Formula, Space group, Case, Theory, Result
HfCo4As2, P42/mnm, -, HISS, D(E) averaged from about 0.4 eV below to about 0.4 eV above E_F 0.174 states/eV per atom; degree of spin polarisation around E_F 4.83 %; largest atomic spin magnetic moment 1.769 μB
Al₅Ba₃, P6₃/mmc, "neutral Al vacancy (V_Al) (10-fold site), 32-atom cell", r2SCAN, D(E) averaged from about 0.4 eV below to about 0.4 eV above E_F 0.455 states/eV per atom
ordered In₀.₅Al₀.₅Se, I4/mcm, -, PBEsol, D(E) averaged from about 0.4 eV below to about 0.4 eV above E_F 0.117 states/eV per atom
MgY4Ga3, P4/mmm, "neutral Y-on-Ga antisite (site 1 of 3), 32-atom cell", HSE06, D(E) averaged from about 0.4 eV below to about 0.4 eV above E_F 0.629 states/eV per atom
ordered SnSi₂.₅Ge₀.₅C₃, R3m, -, BEEF-vdW, D(E) averaged from about 0.4 eV below to about 0.4 eV above E_F 0.091 states/eV per atom
Ga₃InZn, P1, "substitutional Ag on the Zn site (Ag_Zn), 1 in 5", HSE06, D(E) averaged from about 0.4 eV below to about 0.4 eV above E_F 0.300 states/eV per atom
Nb3Ta2N5, Cm, -, r2SCAN, D(E) averaged from about 0.4 eV below to about 0.4 eV above E_F 0.092 states/eV per atom
VNb₂Si₂, P4/mbm, -, AM05, D(E) averaged from about 0.4 eV below to about 0.4 eV above E_F 0.694 states/eV per atom
Ru₂BaGe₂, Fddd, "neutral interstitial Ru (Ruᵢ), 30-atom cell", HSE06, D(E) averaged from about 0.4 eV below to about 0.4 eV above E_F 0.290 states/eV per atom
CuCo₇Ta₃Ti, P3m1, "neutral Co vacancy (V_Co) (next to 6 Co), 36-atom cell", PBEsol, D(E) averaged from about 0.4 eV below to about 0.4 eV above E_F 1.351 states/eV per atom; degree of spin polarisation around E_F -7.88 %; net spin magnetic moment per cell 3.736 μB; largest atomic spin magnetic moment 0.578 μB
BiGa₂Sr₅, I4/mcm, -, r2SCAN+rVV10, D(E) averaged from about 0.4 eV below to about 0.4 eV above E_F 0.796 states/eV per atom
PdV2S2Se4, C2/m, "neutral Se vacancy (3-fold site), 27-atom cell", r2SCAN+rVV10, D(E) averaged from about 0.4 eV below to about 0.4 eV above E_F 0.303 states/eV per atom; degree of spin polarisation around E_F 23.18 %; net spin magnetic moment per cell 2.454 μB; largest atomic spin magnetic moment 0.889 μB